Computed values

Zn5Sn [R32, rhombohedral] | PBEsol | density of states within about 0.2 eV of the Fermi level 0.265 states/eV per atom
HfOsSi [P-62m, hexagonal], [11-20] axis strained uniaxially by -1.2% | r2SCAN | energy relative to the unstrained cell 2.340 meV/atom | uniaxial stress, positive in tension -3.950 GPa
W3Mo5 [Cmm2, orthorhombic] | LDA (remark: doubtful: it includes the strain energy of another functional's geometry) | energy of formation 0.03 eV/atom
InGaNSb [Pmm2, orthorhombic] | SevenNet-0 (machine-learned potential) (remark: doubtful: it relaxed to a cell whose proportions differ from the given one's by over 8%) | energy of formation 0.09 eV/atom
AlB2N2P [P3m1] | r2SCAN | lowest optical phonon at the zone centre (negative if imaginary) 209.6 cm⁻¹
NaSbSeTe, ultrathin sheet, +2.4% uniaxial strain along the shortest lattice vector, other dimensions fixed | rev-vdW-DF2 | energy relative to the unstrained cell 3.009 meV/atom | uniaxial stress, positive in tension 1.885 N/m
Cu2ScAlO4 [P2/m, monoclinic] | PBEsol (remark: doubtful) | mean electron mass 0.62 m_e
BiAsSe2Te, sheet | PBEsol | electron affinity 5.03 eV
2H-GaP, [0001] axis strained uniaxially by -1.6% | BLYP+D3 | energy relative to the unstrained cell 3.125 meV/atom | uniaxial stress, positive in tension -2.932 GPa
V3FeCo2C [Fd-3m, cubic] | PBE | energy of formation -0.26 eV/atom
PdSn [Pnma, orthorhombic], +2% equibiaxial strain in (100) | PET-OMat-S (machine-learned potential) | energy relative to the unstrained cell 2.181 meV/atom | mean in-plane stress, positive in tension 0.750 GPa
Hg2STe [R-3m, rhombohedral] | PBEsol | density 9.808 g/cm³ | mean distance to the nearest neighbour 2.828 Å | lattice constant a 4.033 Å | lattice constant c 20.23 Å | mean distance from the Hg site to its 6 nearest neighbours 2.878 Å
CdMg4SSe4 [Imm2, orthorhombic] | HSEsol | calculated band gap 3.06 eV
WMoS4, sheet, +2.25% biaxial strain in its plane | HSE06 | calculated band gap 1.96 eV
La2PN [P4/mmm] | PET-OMat-S (machine-learned potential) | lowest optical phonon at the zone centre (negative if imaginary) -201.1 cm⁻¹
PbNb2O6 [R3], +1.5% biaxial strain in the (0001) plane, other dimensions held | PBEsol (remark: doubtful) | hole mass (harmonic mean over directions) 2.260 m_e
Al4SbAs3 [P-43m, cubic] | CHGNet 0.3.0+D3(BJ) (machine-learned potential) | volume 23.8 Å³/atom
Li2MnN2 [P-3m1, trigonal], [1-100] axis strained uniaxially by +0.75% | r2SCAN | net moment 0.60 μB/atom
Dy2CrC2 [P42/mnm, tetragonal] | PBE | volume 15.1 Å³/atom
Ni2CoPtAl4 [P4/mmm, tetragonal] | PBEsol | density of states within about 0.2 eV of the Fermi level 0.481 states/eV per atom
MgZnSi2O6 [R3, rhombohedral] | PBEsol | shear modulus (Hill average) 101.1 GPa | Young's modulus (Hill average) 259.2 GPa | elastic constant C11 432.0 GPa | elastic constant C12 152.6 GPa | elastic constant C13 83.29 GPa
La2GeBr2, ultrathin sheet | HSE06@PBE | calculated smallest direct gap 0.896 eV
InGa2Al2N5 [R3m, rhombohedral], [1-100] axis strained uniaxially by +3% | mBJ | hole mass (harmonic mean over directions) 0.828 m_e
Al2B2N3P [Amm2, orthorhombic] | HSE06@PBE (remark: doubtful: the step to a band edge, which was taken from another method's bands, may not hold here) | calculated band gap 1.13 eV
Sn8SSe5Te2 [Pm] | LDA (remark: doubtful) | mean electron mass 0.20 m_e
HfSe2 [Pa-3, cubic] | rev-vdW-DF2 | shear modulus (Hill average) 33.91 GPa | Young's modulus (Hill average) 90.34 GPa | energy relative to the octahedral (1T) structure 314.8 meV/atom | Poisson's ratio (Hill average) 0.332 | longitudinal speed of sound in a polycrystal 4.157 km/s | transverse speed of sound in a polycrystal 2.085 km/s
Co2NiCu [Pmm2, orthorhombic] | MACE-MPA-0 (machine-learned potential) | volume 11.2 Å³/atom
Li4MnCo3O8 [R-3m, rhombohedral], -1% equibiaxial strain in (0001) | PBEsol | largest spin moment on one atom 2.275 μB
Ca2GaPb [Amm2, orthorhombic] | PBEsol | energy of formation -0.52 eV/atom
CdZnSeTe [Pmm2], -2.4% biaxial strain in the (100) plane | PBEsol | volume 27.1 Å³/atom
Cs2AgTaS4 [Fddd, orthorhombic], uniaxial [100] strain of +3%, laterally clamped | PBEsol | hole mass (harmonic mean over directions) 1.588 m_e | energy relative to the unstrained cell 5.095 meV/atom | uniaxial stress, positive in tension 1.724 GPa
Zn3SeTe2 [C222, orthorhombic] | PBEsol | mean electron mass 0.09 m_e